Relaxed structures from a DFT study of a Si dangling bond (backed by two N and one O) near the interface of Si4O5N2 on Si(001)

They can include metastable forms and reference structures, such as a clean host or a free molecule. Learned potentials proposed many of the starting structures, and made any amorphous part.

A reaction's end (H7N22O54SSi154, net moment 1 μB), relaxed in r2SCAN:
238
Lattice="11.5491 0 0 0 11.5491 0 -0.5436 -0.5228 28.8671" pbc="T T T"
O 10.909 7.295 0.177
O 0.373 11.346 0.283
O 3.281 11.314 0.307
Si 10.278 11.415 0.481
Si 2.197 3.54 0.644
Si 9.29 3.826 0.601
O 5.12 6.009 0.591
Si 4.55 7.524 0.648
Si 4.925 11.242 0.6
Si 5.197 3.264 0.836
Si 9.464 7.445 1.014
Si 2.254 7.579 1.027
Si 1.823 11.343 1.105
Si 9.55 1.773 1.822
O 5.551 8.068 1.815
Si 5.455 5.227 2.036
Si 1.779 5.509 2.017
Si 9.537 9.581 1.956
Si 5.471 1.434 2.135
Si 1.824 1.815 2.225
Si 9.354 5.514 2.241
Si 5.522 9.659 2.265
Si 1.8 9.422 2.376
Si 7.569 1.71 3.265
Si 11.344 1.85 3.414
Si 7.367 5.606 3.422
Si 11.389 5.551 3.425
Si 7.599 9.652 3.382
Si 3.633 5.551 3.503
Si 11.322 9.456 3.512
Si 3.682 1.712 3.627
Si 3.678 9.563 3.726
Si 7.481 3.645 4.732
Si 7.481 7.612 4.703
Si 7.57 -0.073 4.819
Si 11.342 7.496 4.806
Si 11.353 11.444 4.786
Si 3.687 3.677 4.912
Si 11.366 3.698 4.859
Si 3.686 7.51 4.864
Si 3.631 11.439 5.049
Si 9.394 7.533 6.131
Si 9.466 -0.108 6.193
Si 1.735 3.68 6.234
Si 5.631 3.669 6.214
Si 9.401 3.699 6.161
Si 1.724 7.535 6.179
Si 5.625 7.558 6.181
Si 5.646 11.424 6.221
Si 1.658 11.431 6.253
Si 5.639 5.628 7.548
Si 9.408 5.631 7.536
Si 1.699 9.473 7.533
Si 9.435 9.477 7.509
Si 1.715 1.779 7.611
Si 5.617 1.766 7.593
Si 9.443 1.793 7.571
Si 1.736 5.63 7.571
Si 5.606 9.482 7.552
Si 3.671 1.756 8.919
Si 7.526 1.763 8.945
Si 3.689 5.639 8.91
Si 7.524 5.635 8.947
Si 11.345 5.638 8.92
Si 3.639 9.499 8.868
Si 7.528 9.492 8.909
Si 11.349 9.487 8.902
Si 11.356 1.782 8.957
Si -0.181 -0.158 10.31
Si 3.654 -0.165 10.282
Si 7.516 -0.156 10.321
Si -0.182 3.704 10.287
Si 3.679 3.684 10.254
Si 7.514 3.688 10.275
Si -0.179 7.592 10.273
Si 3.654 7.602 10.251
Si 7.524 7.588 10.281
Si 1.766 3.671 11.626
Si 5.589 3.698 11.627
Si 9.433 3.652 11.614
Si 9.457 7.615 11.63
Si 5.574 7.671 11.609
Si 1.76 -0.165 11.685
Si 5.558 -0.152 11.664
Si 9.451 -0.149 11.682
Si 1.745 7.568 11.654
Si 9.475 5.622 12.84
Si 5.524 5.709 12.848
Si 1.743 1.769 13.046
Si 5.559 1.772 13.013
Si 1.756 5.595 12.96
Si 9.444 1.769 13.052
Si 1.806 9.471 13.082
Si 5.612 9.533 13.116
Si 9.444 9.504 13.079
Si 7.506 5.792 14.033
Si -0.215 5.442 14.241
Si 3.687 5.691 14.321
Si -0.177 1.715 14.436
Si 7.48 1.742 14.373
Si 3.665 1.839 14.427
Si -0.151 9.427 14.397
Si 3.713 9.476 14.539
Si 7.552 9.639 14.524
Si 7.323 3.877 15.274
Si -0.129 7.367 15.517
Si 7.521 7.555 15.592
Si -0.163 -0.23 15.809
Si 3.741 -0.065 15.808
Si -0.26 3.619 15.829
Si 3.608 3.823 15.758
Si 3.723 7.49 15.895
Si 7.627 0.014 16.057
Si 9.068 3.858 16.726
Si 5.629 4.442 16.81
Si 9.484 7.074 16.761
Si 1.663 6.899 16.944
Si 1.766 0.187 17.04
Si 5.775 6.797 16.953
H 1.728 1.685 17.062
Si 1.696 4.387 17.076
Si 5.579 0.007 17.309
N 9.296 5.419 17.411
Si 9.701 -0.013 17.463
O 8.293 2.731 17.718
O 5.323 10.128 18.138
O 1.303 7.856 18.242
O 6.064 3.938 18.352
N 9.782 7.631 18.394
O 9.489 10.254 18.444
O 10.287 1.161 18.495
N 5.653 1.326 18.499
O 6.288 6.965 18.511
Si 6.92 2.576 18.6
O 1.969 3.724 18.563
Si 9.719 6.006 18.941
Si 1.862 -0.043 19.383
O 3.398 8.681 19.419
Si 9.401 8.941 19.388
O 11.151 5.45 19.465
Si 4.429 9.93 19.495
N 3.573 -0.106 19.699
Si 1.802 8.391 19.684
Si 4.547 1.298 19.902
Si 7.157 7.052 19.879
Si 10.905 1.358 20.005
N 1.091 1.5 19.971
Si 1.953 3.066 20.05
N 7.825 8.652 19.99
O 7.538 2.297 20.064
N 8.506 5.918 20.122
N 1.183 10.009 20.085
N 3.527 2.578 20.573
O 1.373 7.113 20.68
O 10.363 9.033 20.741
O 5.462 9.69 20.705
O 7.576 -0.321 20.816
O 10.574 0.016 20.826
Si 0.462 5.717 20.824
O 10.234 2.547 20.889
H 6.168 6.839 20.937
O 1.36 4.321 20.992
Si 7.04 9.719 21.043
Si 7.159 1.196 21.21
Si -0.15 10.224 21.171
N 5.479 1.304 21.386
Si 9.034 5.641 21.73
H 3.285 10.75 21.834
N 10.767 5.875 22.038
Si 4.453 2.519 22.101
O 8.666 4.147 22.226
Si 9.342 2.684 22.263
O 8.111 1.634 22.433
S 3.13 9.574 22.457
O 8.095 6.667 22.562
O 7.262 9.225 22.585
O 0.345 10.451 22.7
H 4.333 9.677 23.034
Si 7.207 7.775 23.32
O 5.622 7.363 23.393
O 3.843 1.997 23.525
O 10.247 2.447 23.569
H 1.334 4.814 23.742
Si 10.964 6.16 23.733
O 10.759 7.742 24.072
Si 0.958 10.888 24.172
N 0.865 5.477 24.345
O 2.406 0.044 24.381
H 7.094 4.352 24.359
O 3.196 7.882 24.43
O 9.657 5.517 24.471
O -0.017 0.501 24.739
Si 4.712 7.407 24.738
Si 3.549 1.073 24.853
N 7.819 7.722 24.922
Si 10.449 1.657 24.968
N 0.867 9.451 25.104
N 7.145 4.905 25.203
Si 8.396 6.066 25.331
Si 10.879 8.752 25.342
O 4.879 0.281 25.369
O 4.633 5.931 25.409
O 9.759 9.91 25.436
O 9.126 0.928 25.567
Si 2.163 8.457 25.568
N 5.36 8.575 25.819
O 10.913 2.777 26.025
Si 1.339 5.546 26.008
Si 7.041 8.809 26.031
N 7.233 10.532 25.998
O 3.046 1.999 26.084
Si 5.776 5.087 26.21
Si 8.857 11.018 26.224
O 1.759 7.076 26.314
O 2.488 4.492 26.439
Si 5.887 -0.094 26.612
O 2.948 9.387 26.617
O 10.854 7.916 26.724
N 5.116 3.635 26.82
Si 3.412 3.288 27.02
N -0.013 5.243 27.029
N 8.868 6.15 26.958
Si 4.429 9.084 27.159
O 6.466 1.261 27.287
Si -0.414 3.609 27.379
Si 10.454 6.511 27.44
O 6.304 6.003 27.453
O 7.436 8.372 27.552
O 9.19 11.027 27.819
Si 6.086 2.706 27.944
N 5.068 10.527 27.851
Si 7.628 6.792 27.962
O 0.735 2.815 28.181
O 4.332 7.87 28.204
O 9.92 3.619 28.413
O 7.456 3.389 28.462
H 1.187 7.309 28.545
N 3.196 2.959 28.73

A reaction's end (H7N22O54SSi154, net moment 1 μB), relaxed in r2SCAN:
238
Lattice="11.5491 0 0 0 11.5491 0 -0.5436 -0.5228 28.8671" pbc="T T T"
O 10.904 7.313 0.177
O 3.284 11.331 0.328
O 0.377 11.36 0.301
Si 10.282 11.428 0.502
Si 9.286 3.846 0.599
O 5.118 6.025 0.604
Si 4.926 11.254 0.632
Si 2.179 3.562 0.66
Si 4.547 7.538 0.665
Si 5.181 3.283 0.852
Si 9.461 7.461 1.02
Si 2.25 7.597 1.035
Si 1.826 11.36 1.124
Si 9.546 1.793 1.826
O 5.542 8.079 1.839
Si 5.451 5.243 2.05
Si 1.771 5.531 2.029
Si 9.535 9.595 1.968
Si 5.467 1.453 2.151
Si 1.818 1.834 2.239
Si 9.359 5.529 2.244
Si 5.516 9.669 2.291
Si 1.798 9.437 2.389
Si 7.566 1.73 3.273
Si 11.337 1.869 3.422
Si 7.369 5.62 3.426
Si 11.385 5.57 3.438
Si 7.597 9.666 3.394
Si 3.627 5.569 3.514
Si 11.319 9.472 3.522
Si 3.676 1.732 3.639
Si 3.671 9.578 3.745
Si 7.478 3.663 4.739
Si 7.479 7.626 4.71
Si 7.565 -0.054 4.826
Si 11.346 -0.087 4.794
Si 11.337 7.514 4.817
Si 3.68 3.696 4.921
Si 11.361 3.715 4.867
Si 3.679 7.526 4.877
Si 3.623 -0.091 5.06
Si 9.388 7.551 6.139
Si 5.64 -0.106 6.227
Si 9.459 -0.089 6.2
Si 1.728 3.698 6.242
Si 5.626 3.688 6.22
Si 9.396 3.717 6.168
Si 1.717 7.552 6.19
Si 5.621 7.574 6.187
Si 1.65 -0.099 6.262
Si 9.401 5.649 7.541
Si 1.692 9.491 7.541
Si 9.428 9.496 7.514
Si 1.708 1.798 7.618
Si 5.61 1.785 7.597
Si 9.437 1.812 7.575
Si 1.729 5.647 7.579
Si 5.632 5.646 7.552
Si 5.6 9.499 7.555
Si 3.665 1.776 8.924
Si 7.519 1.782 8.947
Si 3.683 5.657 8.915
Si 7.516 5.654 8.949
Si 11.337 5.657 8.922
Si 3.633 9.517 8.874
Si 7.521 9.511 8.912
Si 11.341 9.506 8.907
Si 11.348 1.802 8.961
Si -0.189 -0.139 10.312
Si 3.646 -0.145 10.285
Si 7.509 -0.137 10.321
Si -0.191 3.725 10.289
Si 3.671 3.703 10.259
Si 7.506 3.709 10.275
Si -0.188 7.609 10.274
Si 3.647 7.619 10.255
Si 7.516 7.606 10.281
Si 1.755 3.693 11.627
Si 5.583 3.718 11.629
Si 9.423 3.675 11.612
Si 9.448 7.632 11.628
Si 5.569 7.688 11.611
Si 1.75 -0.144 11.685
Si 5.551 -0.133 11.664
Si 9.441 -0.129 11.681
Si 1.734 7.587 11.654
Si 9.466 5.641 12.842
Si 5.524 5.727 12.853
Si 1.728 1.791 13.045
Si 5.551 1.791 13.012
Si 9.432 1.793 13.046
Si 1.745 5.616 12.963
Si 1.793 9.49 13.078
Si 9.435 9.521 13.072
Si 5.603 9.551 13.113
Si 7.504 5.807 14.046
Si -0.226 5.464 14.244
Si 3.681 5.714 14.316
Si -0.196 1.74 14.432
Si 7.473 1.762 14.371
Si 3.652 1.862 14.417
Si -0.164 9.448 14.393
Si 3.701 9.494 14.529
Si 7.546 9.653 14.514
Si 7.319 3.89 15.289
Si -0.135 7.391 15.517
Si 7.521 7.579 15.596
Si 3.601 3.844 15.748
Si -0.194 -0.206 15.798
Si 3.712 -0.045 15.788
Si -0.272 3.64 15.831
Si 3.72 7.512 15.888
Si 7.622 0.026 16.04
Si 9.062 3.884 16.748
Si 5.615 4.472 16.808
Si 9.484 7.106 16.772
Si 1.662 6.915 16.935
Si 1.733 0.211 17.017
H 1.706 1.71 17.034
Si 5.772 6.827 16.955
Si 1.691 4.407 17.064
Si 5.568 0.022 17.255
N 9.29 5.451 17.412
Si 9.68 -0.01 17.471
O 8.302 2.788 17.784
O 5.325 10.142 18.09
O 1.31 7.868 18.235
N 5.651 1.368 18.421
O 6.04 3.979 18.354
N 9.785 7.653 18.408
O 10.242 1.152 18.522
O 1.973 3.743 18.548
O 6.286 6.999 18.512
O 9.482 10.259 18.453
Si 6.9 2.621 18.61
Si 9.711 6.027 18.945
Si 1.833 -0.023 19.354
O 3.396 8.699 19.444
Si 9.409 8.958 19.413
Si 4.41 9.969 19.438
O 11.14 5.465 19.465
N 3.556 -0.073 19.575
Si 1.792 8.413 19.678
Si 4.537 1.343 19.783
N 1.042 1.52 19.949
Si 7.154 7.08 19.882
Si 10.863 1.353 20.028
Si 1.926 3.07 20.027
N 7.83 8.675 20.009
O 7.398 2.323 20.113
N 8.495 5.938 20.124
N 1.173 10.028 20.052
N 3.493 2.559 20.559
O 5.456 9.709 20.64
O 1.368 7.131 20.679
O 7.569 -0.293 20.843
Si 0.454 5.731 20.821
O 10.381 9.046 20.761
O 10.588 0.019 20.887
O 10.14 2.525 20.896
H 6.161 6.865 20.937
O 1.338 4.326 20.978
Si 7.026 9.747 21.045
Si 7.038 1.195 21.246
Si -0.112 10.229 21.186
N 5.354 1.163 21.341
Si 9.022 5.659 21.733
N 10.758 5.888 22.039
H 2.829 0.623 22.08
Si 3.873 1.649 22.072
O 8.63 4.173 22.231
H 4.087 8.487 22.195
Si 9.249 2.686 22.268
O 7.983 1.677 22.465
S 3.643 9.7 22.535
O 8.099 6.7 22.564
O 7.218 9.235 22.584
O 0.458 10.428 22.698
Si 7.199 7.792 23.327
O 5.63 7.323 23.424
O 10.169 2.448 23.567
O 3.964 2.064 23.651
H 1.325 4.829 23.742
Si 10.956 6.178 23.733
O 10.771 7.763 24.074
Si 0.97 10.915 24.186
N 0.856 5.492 24.346
O 2.454 0.01 24.4
H 7.065 4.381 24.366
O 3.189 7.955 24.422
O 9.645 5.544 24.474
O 0.004 0.552 24.694
Si 4.705 7.449 24.753
Si 3.567 1.074 24.926
N 7.821 7.752 24.927
Si 10.444 1.683 24.961
N 0.867 9.485 25.128
N 7.116 4.943 25.204
Si 8.381 6.09 25.334
Si 10.882 8.77 25.346
O 4.884 0.289 25.448
O 4.596 5.978 25.443
O 9.768 9.934 25.437
O 9.151 0.942 25.602
Si 2.163 8.491 25.59
N 5.362 8.599 25.84
O 10.94 2.805 26.001
Si 1.333 5.563 26.007
Si 7.043 8.831 26.043
N 7.244 10.553 26.028
O 3.015 1.99 26.139
Si 5.749 5.117 26.219
Si 8.869 11.031 26.245
O 1.767 7.092 26.305
O 2.472 4.497 26.438
Si 5.909 -0.079 26.667
O 10.853 7.932 26.725
O 2.95 9.403 26.651
N 5.099 3.654 26.83
Si 3.396 3.303 27.041
N -0.018 5.264 27.03
N 8.859 6.167 26.961
Si 4.436 9.102 27.185
O 6.482 1.283 27.334
Si -0.419 3.627 27.37
Si 10.446 6.528 27.441
O 6.293 6.021 27.464
O 7.439 8.386 27.562
O 9.203 11.028 27.837
N 5.084 10.534 27.893
Si 6.072 2.735 27.964
Si 7.621 6.805 27.97
O 0.716 2.838 28.196
O 4.336 7.884 28.224
O 9.89 3.616 28.373
O 7.428 3.435 28.494
H 1.185 7.328 28.552
N 3.179 2.987 28.751

A reaction's end (H7N22O54SSi154, net moment 1 μB), relaxed in r2SCAN:
238
Lattice="11.5491 0 0 0 11.5491 0 -0.5436 -0.5228 28.8671" pbc="T T T"
O 10.893 7.298 0.179
O 0.359 11.342 0.28
O 3.266 11.307 0.302
Si 10.263 11.412 0.477
Si 2.189 3.537 0.643
Si 9.276 3.826 0.608
O 5.105 6.005 0.59
Si 4.534 7.519 0.646
Si 4.91 11.234 0.595
Si 5.19 3.262 0.835
Si 9.446 7.445 1.014
Si 2.24 7.575 1.031
Si 1.809 11.338 1.102
Si 9.538 1.769 1.821
O 5.544 8.066 1.805
Si 5.443 5.225 2.035
Si 1.767 5.504 2.018
Si 9.524 9.58 1.956
Si 5.461 1.428 2.13
Si 1.813 1.811 2.222
Si 9.338 5.515 2.244
Si 5.509 9.654 2.261
Si 1.788 9.419 2.377
Si 7.557 1.707 3.263
Si 11.334 1.847 3.411
Si 11.376 5.548 3.424
Si 7.353 5.606 3.425
Si 7.587 9.651 3.381
Si 3.622 5.548 3.503
Si 11.31 9.454 3.511
Si 3.673 1.709 3.623
Si 3.668 9.56 3.724
Si 7.472 3.643 4.731
Si 7.471 7.612 4.703
Si 7.561 -0.074 4.819
Si 11.333 7.494 4.804
Si 11.344 11.442 4.785
Si 3.679 3.674 4.91
Si 11.357 3.695 4.857
Si 3.677 7.508 4.864
Si 3.624 11.437 5.046
Si 9.386 7.532 6.13
Si 9.458 -0.109 6.191
Si 1.727 3.678 6.232
Si 5.623 3.667 6.213
Si 9.393 3.697 6.159
Si 1.716 7.534 6.178
Si 5.617 7.558 6.182
Si 5.639 11.423 6.22
Si 1.651 11.43 6.25
Si 5.634 5.627 7.546
Si 9.402 5.63 7.533
Si 1.694 9.472 7.531
Si 9.43 9.476 7.508
Si 1.71 1.778 7.609
Si 5.612 1.765 7.592
Si 9.438 1.792 7.569
Si 1.731 5.628 7.569
Si 5.601 9.481 7.551
Si 3.667 1.755 8.918
Si 7.522 1.762 8.944
Si 3.685 5.638 8.908
Si 7.52 5.635 8.945
Si 11.34 5.638 8.916
Si 3.634 9.499 8.867
Si 7.525 9.492 8.908
Si 11.345 9.487 8.9
Si 11.352 1.782 8.954
Si 3.652 7.602 10.249
Si -0.183 -0.159 10.308
Si 3.652 -0.165 10.281
Si 7.515 -0.156 10.32
Si -0.184 3.704 10.284
Si 3.678 3.684 10.252
Si 7.514 3.688 10.274
Si -0.181 7.591 10.27
Si 7.523 7.587 10.28
Si 1.764 3.673 11.621
Si 5.589 3.698 11.624
Si 9.433 3.653 11.613
Si 9.458 7.616 11.628
Si 5.573 7.672 11.607
Si 1.758 -0.164 11.682
Si 5.557 -0.152 11.662
Si 9.45 -0.149 11.681
Si 1.743 7.569 11.652
Si 9.478 5.623 12.839
Si 5.527 5.709 12.846
Si 1.742 1.772 13.04
Si 5.561 1.772 13.011
Si 1.758 5.596 12.957
Si 9.446 1.769 13.051
Si 1.806 9.472 13.08
Si 5.614 9.533 13.114
Si 9.447 9.504 13.079
Si 7.51 5.793 14.032
Si -0.21 5.446 14.24
Si 3.69 5.691 14.318
Si -0.173 1.718 14.434
Si 7.483 1.74 14.373
Si 3.663 1.845 14.418
Si -0.148 9.432 14.4
Si 3.715 9.478 14.535
Si 7.555 9.637 14.522
Si 7.329 3.877 15.272
Si -0.117 7.37 15.518
Si 7.532 7.555 15.593
Si -0.154 -0.224 15.813
Si 3.736 -0.056 15.795
Si -0.253 3.622 15.825
Si 3.613 3.824 15.757
Si 3.734 7.49 15.888
Si 7.634 0.01 16.056
Si 9.076 3.859 16.722
Si 5.636 4.44 16.809
Si 9.498 7.074 16.762
Si 1.678 6.9 16.943
Si 1.773 0.19 17.05
Si 5.785 6.796 16.951
H 1.735 1.688 17.07
Si 1.702 4.388 17.076
Si 5.575 0.009 17.286
N 9.307 5.419 17.41
Si 9.712 -0.012 17.47
O 8.303 2.727 17.71
O 5.288 10.116 18.089
O 1.342 7.864 18.243
O 6.072 3.929 18.349
N 9.809 7.628 18.395
O 9.515 10.249 18.446
O 10.292 1.159 18.51
N 5.661 1.317 18.49
O 6.298 6.969 18.509
Si 6.931 2.567 18.592
O 1.969 3.726 18.565
Si 9.733 6.003 18.94
Si 1.873 -0.044 19.398
Si 9.429 8.937 19.391
O 11.162 5.447 19.47
O 3.409 8.676 19.518
Si 4.434 9.934 19.468
N 3.585 -0.11 19.702
Si 1.798 8.395 19.697
Si 4.556 1.299 19.893
Si 7.174 7.056 19.872
Si 10.914 1.354 20.018
N 1.099 1.5 19.979
N 7.853 8.65 19.985
O 7.552 2.286 20.054
Si 1.959 3.067 20.051
N 8.516 5.917 20.117
N 1.19 10.011 20.084
N 3.536 2.58 20.565
O 5.499 9.682 20.643
O 1.373 7.118 20.693
O 10.385 9.03 20.748
O 7.593 -0.323 20.819
O 10.59 0.014 20.847
Si 0.466 5.715 20.832
O 10.242 2.544 20.901
H 6.182 6.848 20.93
O 1.371 4.323 20.997
Si 7.064 9.715 21.035
Si 7.168 1.193 21.206
Si -0.127 10.222 21.182
N 5.489 1.309 21.374
Si 9.035 5.641 21.729
N 10.768 5.872 22.043
H 3.868 10.837 21.978
Si 4.462 2.521 22.093
H 4.088 8.886 22.074
O 8.662 4.147 22.219
Si 9.34 2.687 22.266
O 8.111 1.635 22.433
O 8.095 6.664 22.558
O 7.26 9.21 22.573
O 0.383 10.44 22.704
S 3.568 9.852 22.832
Si 7.196 7.766 23.315
O 5.617 7.332 23.384
O 3.851 1.998 23.516
O 10.231 2.46 23.584
H 1.347 4.831 23.746
Si 10.958 6.157 23.74
O 10.755 7.74 24.079
Si 0.923 10.905 24.186
O 2.36 0.092 24.359
H 7.082 4.353 24.354
N 0.855 5.471 24.356
O 3.16 7.835 24.414
O 9.648 5.516 24.472
Si 4.693 7.4 24.722
O -0.065 0.499 24.751
Si 3.531 1.091 24.849
N 7.807 7.718 24.917
Si 10.411 1.665 24.982
N 0.854 9.459 25.106
N 7.137 4.9 25.203
Si 8.384 6.064 25.33
Si 10.865 8.756 25.345
O 4.846 0.301 25.393
O 4.623 5.922 25.399
O 9.742 9.913 25.431
O 9.087 0.931 25.57
Si 2.149 8.451 25.553
N 5.343 8.554 25.816
O 10.876 2.777 26.044
Si 1.327 5.552 26.018
Si 7.02 8.802 26.024
N 7.209 10.527 25.994
O 3.013 2.026 26.066
Si 5.765 5.084 26.206
Si 8.832 11.015 26.221
O 1.731 7.087 26.321
O 2.483 4.513 26.462
Si 5.867 -0.097 26.614
O 2.943 9.389 26.587
O 10.833 7.925 26.729
N 5.107 3.629 26.818
Si 3.401 3.294 27.021
N -0.029 5.248 27.032
N 8.854 6.149 26.958
Si 4.413 9.074 27.148
O 6.454 1.251 27.298
Si -0.429 3.616 27.39
Si 10.438 6.516 27.442
O 6.289 5.998 27.452
O 7.419 8.369 27.546
N 5.053 10.514 27.849
O 9.173 11.022 27.816
Si 6.078 2.703 27.943
Si 7.612 6.791 27.959
O 0.729 2.82 28.177
O 4.298 7.865 28.198
O 9.921 3.632 28.44
O 7.453 3.383 28.453
H 1.173 7.305 28.549
N 3.189 2.953 28.73

A reaction's end (H7N22O54SSi154, net moment 1 μB), relaxed in r2SCAN:
238
Lattice="11.5491 0 0 0 11.5491 0 -0.5436 -0.5228 28.8671" pbc="T T T"
O 10.896 7.305 0.172
O 0.363 11.342 0.288
O 3.271 11.312 0.314
Si 10.268 11.41 0.489
Si 9.281 3.828 0.6
O 5.116 6.007 0.598
Si 4.912 11.233 0.62
Si 2.171 3.55 0.653
Si 4.539 7.518 0.653
Si 5.181 3.269 0.854
Si 9.452 7.446 1.012
Si 2.242 7.578 1.03
Si 1.812 11.342 1.111
Si 9.536 1.772 1.821
O 5.541 8.066 1.818
Si 5.447 5.231 2.048
Si 1.759 5.514 2.024
Si 9.523 9.579 1.961
Si 5.457 1.433 2.142
Si 1.806 1.816 2.226
Si 9.345 5.515 2.24
Si 5.505 9.652 2.28
Si 1.787 9.42 2.38
Si 7.556 1.711 3.265
Si 11.328 1.849 3.414
Si 7.36 5.608 3.425
Si 11.373 5.553 3.431
Si 7.586 9.65 3.387
Si 3.617 5.551 3.506
Si 11.308 9.454 3.514
Si 3.664 1.713 3.628
Si 3.661 9.559 3.735
Si 7.469 3.645 4.731
Si 7.469 7.612 4.706
Si 7.556 -0.071 4.82
Si 11.327 7.496 4.81
Si 11.337 11.443 4.786
Si 3.671 3.677 4.912
Si 11.351 3.696 4.859
Si 3.669 7.507 4.869
Si 3.614 11.439 5.05
Si 9.379 7.533 6.133
Si 9.451 -0.108 6.192
Si 1.719 3.679 6.233
Si 5.617 3.669 6.211
Si 9.386 3.697 6.16
Si 1.707 7.533 6.182
Si 5.611 7.557 6.181
Si 5.63 11.424 6.218
Si 1.642 11.431 6.253
Si 5.623 5.626 7.544
Si 9.392 5.63 7.533
Si 1.683 9.472 7.532
Si 5.59 9.482 7.548
Si 9.419 9.478 7.508
Si 1.7 1.779 7.609
Si 5.601 1.766 7.589
Si 9.428 1.792 7.568
Si 1.72 5.628 7.57
Si 3.656 1.756 8.915
Si 7.51 1.762 8.939
Si 3.674 5.637 8.906
Si 7.507 5.634 8.941
Si 11.329 5.636 8.914
Si 3.624 9.498 8.866
Si 7.512 9.492 8.905
Si 11.332 9.487 8.899
Si 11.34 1.782 8.953
Si 3.664 3.683 10.25
Si 3.639 7.599 10.245
Si 3.638 -0.164 10.276
Si 7.5 -0.156 10.314
Si 11.352 -0.158 10.304
Si 7.497 3.688 10.268
Si 11.351 3.704 10.281
Si 7.508 7.586 10.273
Si 11.353 7.589 10.265
Si 1.749 3.672 11.618
Si 5.575 3.696 11.621
Si 9.415 3.653 11.604
Si 1.727 7.566 11.645
Si 9.441 7.612 11.618
Si 5.56 7.668 11.602
Si 1.743 -0.164 11.676
Si 5.542 -0.153 11.656
Si 9.434 -0.149 11.673
Si 9.459 5.62 12.831
Si 5.515 5.706 12.843
Si 1.723 1.771 13.036
Si 5.541 1.77 13.007
Si 9.424 1.771 13.04
Si 1.74 5.595 12.952
Si 1.787 9.469 13.068
Si 5.595 9.531 13.104
Si 9.428 9.5 13.062
Si 7.496 5.785 14.034
Si -0.231 5.443 14.231
Si 3.674 5.69 14.308
Si -0.2 1.719 14.421
Si 7.464 1.738 14.365
Si 3.644 1.838 14.415
Si -0.171 9.428 14.382
Si 3.693 9.474 14.521
Si 7.539 9.631 14.505
Si 7.31 3.869 15.277
Si -0.14 7.37 15.504
Si 7.516 7.556 15.585
Si 3.592 3.823 15.744
Si -0.197 -0.227 15.787
Si 3.704 -0.069 15.787
Si -0.279 3.62 15.818
Si 3.716 7.491 15.877
Si 7.611 -0.001 16.035
Si 9.055 3.862 16.732
Si 5.609 4.45 16.798
Si 9.481 7.08 16.758
Si 5.768 6.805 16.945
Si 1.657 6.898 16.921
Si 1.725 0.179 17.02
H 1.699 1.677 17.044
Si 1.68 4.387 17.057
Si 5.558 -0.008 17.258
N 9.284 5.427 17.401
Si 9.675 -0.027 17.453
O 8.294 2.762 17.761
O 5.306 10.116 18.097
O 1.313 7.868 18.215
O 6.037 3.954 18.343
N 5.651 1.342 18.416
N 9.789 7.628 18.392
O 9.493 10.237 18.434
O 10.239 1.145 18.494
O 1.949 3.722 18.542
O 6.284 6.977 18.501
Si 6.898 2.597 18.595
Si 9.707 6.004 18.934
Si 1.833 -0.043 19.362
Si 9.412 8.934 19.392
O 11.136 5.443 19.456
O 3.386 8.684 19.492
Si 4.413 9.95 19.465
N 3.555 -0.087 19.573
Si 1.777 8.393 19.666
Si 4.535 1.325 19.781
N 1.035 1.496 19.948
Si 7.153 7.062 19.87
Si 10.853 1.339 20.005
Si 1.913 3.048 20.021
N 7.838 8.653 19.991
O 7.413 2.308 20.094
N 8.494 5.918 20.115
N 1.177 10.007 20.083
N 3.487 2.543 20.539
O 5.477 9.673 20.639
O 1.36 7.111 20.666
O 10.376 9.02 20.745
O 7.572 -0.307 20.822
O 10.554 -0.004 20.835
Si 0.445 5.709 20.815
O 10.146 2.51 20.886
H 6.16 6.85 20.925
O 1.331 4.306 20.974
Si 7.04 9.729 21.026
Si 7.05 1.183 21.228
Si -0.145 10.22 21.18
N 5.365 1.177 21.333
Si 9.017 5.643 21.726
N 10.754 5.875 22.033
Si 3.878 1.652 22.084
H 3.734 8.708 22.083
O 8.633 4.155 22.225
Si 9.256 2.669 22.26
O 7.992 1.657 22.451
S 3.312 9.919 22.476
O 8.082 6.678 22.554
O 7.239 9.231 22.573
O 0.364 10.457 22.704
Si 7.19 7.783 23.311
H 4.336 10.041 23.334
O 5.603 7.371 23.387
O 10.171 2.427 23.562
O 4.015 2.075 23.671
H 1.331 4.819 23.742
Si 10.957 6.166 23.727
O 10.769 7.75 24.071
Si 0.953 10.917 24.177
N 0.856 5.48 24.344
O 2.41 0.091 24.378
H 7.087 4.341 24.365
O 3.182 7.883 24.433
O 9.646 5.53 24.463
O -0.025 0.529 24.731
Si 4.697 7.413 24.738
Si 3.555 1.097 24.933
N 7.804 7.727 24.914
Si 10.422 1.668 24.966
N 0.866 9.478 25.109
N 7.136 4.905 25.203
Si 8.383 6.072 25.325
Si 10.879 8.766 25.338
O 4.848 0.25 25.439
O 4.627 5.934 25.407
O 9.754 9.92 25.425
O 9.117 0.931 25.593
Si 2.159 8.47 25.565
N 5.349 8.577 25.823
O 10.901 2.796 26.008
Si 1.327 5.56 26.007
Si 7.03 8.809 26.031
N 7.225 10.532 26.011
O 3.014 2.001 26.153
Si 5.766 5.087 26.209
Si 8.851 11.015 26.232
O 1.734 7.094 26.311
O 2.48 4.511 26.448
O 2.945 9.396 26.619
Si 5.888 -0.105 26.657
O 10.839 7.932 26.721
N 5.101 3.639 26.833
N -0.027 5.255 27.025
N 8.858 6.157 26.951
Si 3.397 3.312 27.052
Si 4.421 9.078 27.168
O 6.456 1.259 27.32
Si -0.428 3.62 27.37
Si 10.442 6.524 27.434
O 6.294 6.003 27.452
O 7.426 8.37 27.551
O 9.184 11.011 27.826
N 5.072 10.506 27.884
Si 6.068 2.712 27.961
Si 7.618 6.79 27.96
O 0.724 2.832 28.177
O 4.312 7.856 28.202
O 9.903 3.616 28.4
O 7.438 3.399 28.475
H 1.179 7.308 28.546
N 3.179 2.985 28.758
